Calculated properties

An O atom (bonded to 2 Ga and 1 Zn; 3.33 Å from the defect) at interstitial H (charge -1; as a hydroxyl; nearest metals Zn at 2.4 Å, Ga at 2.6 Å, In at 2.6 Å, In at 2.7 Å and Ga at 2.9 Å) in InGaZnO4 in a low-density amorphous state at 5.24 g/cm³ was studied in r²SCAN (remark: not checked against measurements; a learned potential made the glass; metals trap two of the electrons, and in HSE06 such forms are almost never as stable as charge +1; without the cell's charged background, about 0.2 eV higher per unit of positive charge; with the core hole its sign may differ), where its initial-state O 1s binding-energy shift (relative to its element's mean in the defect-free film) equals -0.06 eV and its initial-state O 1s binding-energy shift (relative to the same atom without the defect) equals 0.01 eV.